First-principles data

- clean α-Al₂O₃(0001), surface Al atom (bonded to 5 O; 1.6 Å below the adsorbate-free surface's top heavy atom; one of 2 alike) beside intact adsorbed WOCl4, 0.73 nm⁻² coverage: PBEsol ΔSCF on r²SCAN+rVV10 geometries (remark: its lab check passed, but had no case like this; partly dissociated, with a bond stretched by over 18%; at best metastable, as a reacted form is lower; a bond of the surface opens) Al 2p3/2 relative binding energy (substrate line set to zero) 0.04 eV
- clean AlN(101̄0), Al atom (bonded to 2 C, and to N of the surface) of intact adsorbed AlEt3, 1.08 nm⁻² coverage: HSE06 ΔSCF on r²SCAN+rVV10 geometries (remark: its lab check passed, but had no case like this; partly dissociated, with a bond stretched by over 18%; at best metastable, as a reacted form is lower) Al 2p3/2 relative binding energy (substrate line set to zero) 0.69 eV
- amorphous Ta₂O₅ surface at a coverage of 4.7 OH per nm², Al atom (in AlCl2; bonded to 2 Cl, and to 3 O of the surface) of the adsorbed product of the step O-H* + AlCl3 → O-AlCl2* + HCl, 0.79 nm⁻² coverage: r²SCAN ΔSCF on r²SCAN+rVV10 geometries (remark: not checked against measurements; one small patch, and a learned potential made the glass; the surface is metastable, as it has a lower form; the product may have lower forms) Al 2p3/2 BE shift from Al with 3 bonded Cl neighbors in AlCl₃ vapor -3.43 eV, Al 2p3/2 BE shift, initial-state part (reference: Al bonded to 3 Cl in gas-phase AlCl₃) -2.26 eV, screening term in ΔEB(Al 2p3/2) relative to Al bound to 3 Cl in AlCl₃(g) -1.17 eV